Calculated properties

When the initial uptake of bis(ethylcyclopentadienyl)ruthenium after the inhibitor trimethoxy(propyl)silane (100 Pa; a full layer wherever it stays) on bare W(110) versus methylated amorphous SiO2 (SiOCH model) with 2.8 Si-CH3 per nm² and 1.4 OH per nm² (P_prec = 10 Pa) is calculated with transition-state theory on rev-vdW-DF2//r²SCAN+rVV10 (no better than guessing on published processes) (remark: this method missed its lab check on sticking probabilities; first steps on ideal surfaces, not a film's selectivity; one patch of a glass that a learned potential made; the limits are for a further step that takes 1 s or no time; the slab may have a lower form; this approach missed its lab check on selectivity), the lower limit of log10 of the uptake rate on W(110) over that on SiOCH (150 °C) is 10.0 and the upper limit of log10 of the uptake rate on W(110) over that on SiOCH (150 °C) is 13.0.